Simulation summary

VN [#187], Be diffusion by exchange with a vacancy, occupying the N lattice site, associated with a missing N atom / r²SCAN (remark: not checked against measurements; a structure wasn't relaxed in its final electronic state) / solute–vacancy binding energy (positive = attractive): 1.31 eV
AuAl2 [#225], Rh diffusion by exchange with a vacancy, occupying the Al lattice site, associated with a missing Al atom / r²SCAN (remark: not checked against measurements) / solute–vacancy binding energy (positive = attractive): 1.32 eV
RuSi [#221], W diffusion by exchange with a vacancy, occupying the Ru lattice site, associated with a missing Ru atom / optB86b-vdW on r2SCAN geometries (remark: not checked against measurements; may not be converged with the cell's size) / solute–vacancy binding energy (positive = attractive): -0.14 eV
IrAl [#221], Zn diffusion by exchange with a vacancy, occupying the Ir lattice site, associated with a missing Ir atom / optB86b-vdW on r2SCAN geometries (remark: not checked against measurements) / solute–vacancy binding energy (positive = attractive): 0.01 eV
CoSi2 [Fm-3m], Ca migration by the vacancy mechanism, on Si's site, paired with a vacancy of Si / optB86b-vdW on r2SCAN geometries (remark: not checked against measurements; the host rearranges differently round the pair and the lone vacancy) / solute–vacancy binding energy (positive = attractive): 2.81 eV
Ni3Si [Pm-3m], Y migration by the vacancy mechanism, on Ni's site, paired with a vacancy of Ni / r²SCAN (remark: not checked against measurements) / solute–vacancy binding energy (positive = attractive): 1.54 eV
Mo3Al [#223], Cd diffusion by exchange with a vacancy, occupying the Mo lattice site, associated with a missing Mo atom / r²SCAN (remark: not checked against measurements) / solute–vacancy binding energy (positive = attractive): 1.57 eV
CuAl2 [#140], Os diffusion by exchange with a vacancy, occupying the Al lattice site, associated with a missing Al atom / PBEsol on r2SCAN geometries (remark: not checked against measurements) / solute–vacancy binding energy (positive = attractive): 0.22 eV
TaC [#225], Y diffusion by exchange with a vacancy, occupying the Ta lattice site, associated with a missing Ta atom / r²SCAN (remark: not checked against measurements) / solute–vacancy binding energy (positive = attractive): -0.05 eV
MoC [#187], Be diffusion by exchange with a vacancy, occupying the C lattice site, associated with a missing C atom / r²SCAN (remark: not checked against measurements) / solute–vacancy binding energy (positive = attractive): 0.45 eV
MoSi2 [I4/mmm], K migration by the vacancy mechanism, on Si's site, paired with a vacancy of Si / RPBE on r2SCAN geometries (remark: not checked against measurements; may not be converged with the cell's size) / solute–vacancy binding energy (positive = attractive): 1.13 eV
Mo3Si [#223], Y diffusion by exchange with a vacancy, occupying the Mo lattice site, associated with a missing Mo atom / PBEsol on r2SCAN geometries (remark: not checked against measurements) / solute–vacancy binding energy (positive = attractive): 1.69 eV
ScAl [#221], Ag diffusion by exchange with a vacancy, occupying the Sc lattice site, associated with a missing Sc atom / RPBE on r2SCAN geometries (remark: not checked against measurements) / solute–vacancy binding energy (positive = attractive): 0.08 eV
ZrSi2 [#63], Rh diffusion by exchange with a vacancy, Si-site substitution with a V_Si partner, c < a < b setting / RPBE on r2SCAN geometries (remark: not checked against measurements) / solute–vacancy binding energy (positive = attractive): -0.24 eV
RhAl [#221], Ru diffusion by exchange with a vacancy, occupying the Rh lattice site, associated with a missing Rh atom / r²SCAN (remark: not checked against measurements) / solute–vacancy binding energy (positive = attractive): -0.06 eV
Ti2CN [#141], Hf diffusion by exchange with a vacancy, ordered compound, not a random alloy, X_Ti–V_Ti pair (X = migrating atom) / r²SCAN (remark: not checked against measurements) / solute–vacancy binding energy (positive = attractive): 0.15 eV
TaSi2 [#180], Sn diffusion by exchange with a vacancy, occupying the Si lattice site, associated with a missing Si atom / optB86b-vdW on r2SCAN geometries (remark: not checked against measurements) / solute–vacancy binding energy (positive = attractive): 0.42 eV
WC [#187], Ga diffusion by exchange with a vacancy, occupying the W lattice site, associated with a missing W atom / RPBE on r2SCAN geometries (remark: not checked against measurements) / solute–vacancy binding energy (positive = attractive): 0.64 eV
NiSi [#62], Ca diffusion by exchange with a vacancy, substitutional on the Si site, paired with a Si vacancy, b < a < c setting / r²SCAN (remark: not checked against measurements; the host rearranges differently round the pair and the lone vacancy) / solute–vacancy binding energy (positive = attractive): 0.79 eV
NbAl3 [I4/mmm], Co migration by the vacancy mechanism, on Al's site, paired with a vacancy of Al / PBEsol on r2SCAN geometries (remark: not checked against measurements) / solute–vacancy binding energy (positive = attractive): -0.11 eV
TiC [#225], Rh diffusion by exchange with a vacancy, occupying the Ti lattice site, associated with a missing Ti atom / PBEsol on r2SCAN geometries (remark: not checked against measurements) / solute–vacancy binding energy (positive = attractive): 0.91 eV
OsAl [Pm-3m], Mo migration by the vacancy mechanism, on Al's site, paired with a vacancy of Al / RPBE on r2SCAN geometries (remark: not checked against measurements; in the lowest pair an atom of Os has filled the Al vacancy and left its own site empty) / solute–vacancy binding energy (positive = attractive): 0.12 eV
TaN [#187], Na diffusion by exchange with a vacancy, occupying the Ta lattice site, associated with a missing Ta atom / optB86b-vdW on r2SCAN geometries (remark: not checked against measurements; a structure wasn't relaxed in its final electronic state) / solute–vacancy binding energy (positive = attractive): 0.85 eV
Nb2N [#162], Sb diffusion by exchange with a vacancy, occupying the Nb lattice site, associated with a missing Nb atom / RPBE on r2SCAN geometries (remark: not checked against measurements; the host rearranges differently round the pair and the lone vacancy) / solute–vacancy binding energy (positive = attractive): 1.33 eV